Task: estimate the HSE06-D3(BJ)//r2SCAN+rVV10 result for the etch step (*O)SiF3 + HCl(g) + H2O(g) → *OH + H2O(g) + SiClF3(g) (HCl breaking the last Si-O back bond, with H2O as the proton's relay; once the site has reacted with 2 HF) on (101)-oriented α-cristobalite SiO$_{2}$ with 4.9 single surface silanol groups per square nanometer (A$_{cell}$ = 1.63 nm²) (remark: r2SCAN+rVV10 missed its lab check on barriers; a higher saddle may lie on the way; the saddle covers only a later part of the step; the saddle covers only part of the step; the saddle may be that of another motion).
Answer: reverse barrier (from the adsorbed products) 0.34 eV